Calculated properties

Compound; System; Method; Remark; Result
gaseous SbCl2(NCO); name: dichloro(isocyanato)antimony; G0W0@ωB97X-D3(BJ)//ωB97X-D3(BJ); -; binding energy of occupied level 1, counted from the highest, with levels of like energy grouped 11.0 eV
CO adsorbed on fluorinated bixbyite In2O3(111), with 10.1 F per nm²; coverage 0.56 per nm², intact; r²SCAN+rVV10; one of several forms of this termination; "Bader charge on the adsorbate (net, positive for electron loss) 0.08 e; ΔE_vac on adsorption -0.20 eV"